compound  symmetry  case  theory  remark  result
NaCl-type AsPa  -  -  GGA-PBE  -  cell volume per atom 24.2 Å3/atom
B2ErOs3  #191  H at an interstitial site  r²SCAN  4f moments left out  binding energy of a single interstitial H atom -0.02 eV; partial atomic volume of a single added H atom 2.7 Å^3; change in total magnetic moment of the cell on adding one H atom 0.00 μB
CaCs2H4  #139  -  r²SCAN  -  calculated min. direct gap 3.47 eV
BaSScSn  #63  -  r²SCAN  -  ΔEf -1.47 eV/atom